Computed values

chalcopyrite As2MgSn (I-42d), temperature: 300, doping: 20 by r²SCAN → ratio of the best axis's peak power factor with electrons at 300 K to the worst axis's at that doping 1.0, complexity factor with 10²⁰ holes per cm³ at 300 K 2.1, ratio of the best axis's peak power factor with holes at 300 K to the worst axis's at that doping 1.1